{"formula": "Sr3TeSe2", "sg": "Immm", "xc": "r2SCAN+rVV10", "electron mass (along b) [m_e]": 0.34, "electron mass (along a) [m_e]": 0.41, "electron mass (along c) [m_e]": 0.42}